Computed values

We ran PBEsol on Gd3Pd5RhIn3 (Imm2) and found that its enthalpy of mixing ΔH_mix from the Fm-3m end members GdPd2In and GdRh2In is 10.45 meV atom⁻¹, its Voigt-Reuss-Hill Poisson ratio ν_VRH is 0.386, its speed of sound (longitudinal, polycrystalline) is 3.860 km/s, its polycrystalline transverse sound velocity is 1.666 km/s and its Debye characteristic temperature from elastic data is 210.5 K.